Simulation summary

Y5ScRh3Pd3 [Imm2] | r²SCAN | E_form: -0.90 eV atom⁻¹